Simulation summary

Crystal & Symmetry & System & Theory & Remark & Result & experiment \\
\hline
rutile tin(IV) oxide & - & Ta–vacancy complex (Ta$_{\mathrm{Sn}}$–V$_{\mathrm{Sn}}$), charge -3, atom: O with 2 Sn at 1.92 to 1.95 Å, 2.2 Å from the defect & HSE06 ΔSCF on r2SCAN geometries & such values missed their lab check & core-level O 1s binding-energy shift (relative to the perfect crystal) -2.63 eV & - \\
orthorhombic nickel monosilicide (NiSi) & #62 & Mo at the Si position (Mo$_{\mathrm{Si}}$) & r²SCAN & not checked against measurements & formation energy relative to that of Mo's most stable site (extreme Ni-rich limit, where a native defect costs no energy) 0.15 eV; formation energy relative to that of Mo's most stable site (extreme Si-rich limit, where a native defect costs no energy) 4.36 eV; formation energy relative to that of Mo's most stable site (chemical potentials midway between their two extremes) 2.26 eV & - \\
a-Si$_{3}$N$_{4}$ surface model with 4.3 NH$_{2}$ sites and 4.3 NH sites per nm² & - & etch step (*N)Si(OH)3 + H2O(g) → *NH + Si(OH)4(g) (H2O breaking the last Si-N back bond; once the site has reacted with 2 H2O), initial d(Si-O) = 1.62, 1.64, 1.64 Å and d(Si-N) = 1.75 Å at the reacting Si, 1.75 Å bond broken, cell area 1.16 nm² & HSE06-D3(BJ)//r2SCAN+rVV10 with a ωB97M-V cluster correction & r2SCAN+rVV10 missed its lab check on barriers; its edge-sharing tetrahedra may be unusually reactive; one patch of a glass that a learned potential made; one site of one small amorphous model; the surface is metastable, as it has a lower form & activation barrier (from the adsorbed state) 1.73 eV; transition-state energy (relative to the separated reactants) 1.26 eV; reverse barrier (from the adsorbed products) 2.33 eV & - \\
an intermediate of the gas-phase ligand exchange Ru(Me-amd)2(CO)2 + Al(CH3)3 → Ru(Me-amd)(CH3)(CO)2 + Al(Me-amd)(CH3)2 & - & singlet, with both the old and the new bonds; Me-amd: N,N'-dimethylacetamidinate & PW6B95-D3(BJ)//ωB97X-D3(BJ) & not checked against measurements & enthalpy at 298 K relative to the separated reactants -85.1 kJ/mol & - \\
bare (110) face of RuAl & - & surface Al atom (bonded to 6 Ru and 3 Al, and to Cl of the adsorbate; level with the adsorbate-free surface's top heavy atom) beside reacted ClF3 (split into Cl (on Al and Ru), F (on Al and Ru) and 2 × F (on Al)), at a coverage of 1.00/nm² & r2SCAN+rVV10 & other products may be lower & shortest bond length Al-Ru 2.52 Å; longest bond length Al-Ru 2.72 Å; shortest bond length Al-Al 2.83 Å; longest bond length Al-Al 3.00 Å; bond length Al-Cl (to the adsorbate) 2.33 Å & - \\
La2O3 & P-3m1 & A-type structure & PBEsol & - & lattice constant a 3.904 Å; lattice constant c 6.038 Å & a = 3.939, c = 6.128 Å (A-type) \\
gaseous [(ZnBr2)2]⁺ & - & doublet, cation of: zinc dibromide dimer & ωB97X-D3(BJ) & - & zero-point energy 0.108 eV; lowest harmonic wavenumber 14 cm-1; highest harmonic wavenumber 370 cm-1 & - \\
elemental silicon (Si) & - & Si self-interstitial (Si$_{\mathrm{i}}$), charge -1, spin 1/2, about C2v symmetry, nucleus: Si with 4 Si at 2.35 to 2.37 Å, 5.25 Å from the atom with the most spin, mean of 4 alike & HSE06 & probably depends on the cell's size; sensitive to the k-mesh; rough, as it's sensitive to the k-mesh; the isotropic part lacks core polarization & principal ²⁹Si hyperfine value (smallest in size) -3.55 MHz; principal ²⁹Si hyperfine value (middle in size) -3.92 MHz; principal ²⁹Si hyperfine value (largest in size) -8.19 MHz & - \\
initially clean, siloxane-terminated α-quartz SiO$_{2}$(0001) surface after adsorption of 2.8 HBr molecules per nm² & - & surface unit cell of 1.44 nm² & r2SCAN+rVV10 & a rebuilt layer, which a real surface needn't reach; from a provisional projection & mean ICOHP of the intact back bonds to O before the modification (lifted surface Si bonded to 1 Br of the added atoms) -9.12 eV; mean ICOHP of the intact back bonds to O after the modification (lifted surface Si bonded to 1 Br of the added atoms) -8.75 eV & - \\
neutral He atom interacting with a neutral Br atom in vacuum & - & lowest-energy state found, with respect to the isolated atoms & scalar-relativistic PBE0 & not checked against measurements & interaction energy (1.3 Å apart) 5.860 eV; interaction energy (1.4 Å apart) 4.142 eV; interaction energy (1.5 Å apart) 2.927 eV; interaction energy (1.6 Å apart) 2.065 eV; interaction energy (1.8 Å apart) 1.020 eV; interaction energy (2 Å apart) 0.495 eV & - \\
zinc and zirconium co-doped zinc blende GaN, 8.33 at.% Zn and 8.33 at.% Zr on the cation sublattice & - & σ = 0, single SQS configuration, Ga$_{40}$Zn$_{4}$Zr$_{4}$N$_{48}$ & LDA & not checked against measurements & lattice constant a 4.502 Å & - \\
gaseous Mo(C2Me2)(CO)4⁻ & - & doublet, anion of: (2-butyne)tetracarbonylmolybdenum & ωB97X-D3(BJ) & - & lowest Hirshfeld spin population on one carbonyl ligand -0.03; highest Hirshfeld spin population on one carbonyl ligand 0.30 & - \\